a single Ni adatom on Ta(110) under 3% of biaxial tension by r2SCAN+rVV10 (remark: not checked against measurements; the program warned about an electronic state) -> adatom migration barrier for hopping in the most favourable direction 0.532 eV
W monomer on Ru(0001) with a quarter of the first-layer atoms replaced by Ti by RPBE (remark: not checked against measurements; the added element's arrangement is assumed) -> adatom migration barrier for hopping in the most favourable direction 1.685 eV
isolated Ta(ads) on biaxially strained Cu(111) (ε = −3%, compressive) by RPBE (remark: not checked against measurements) -> adatom migration barrier for hopping in the most favourable direction 0.038 eV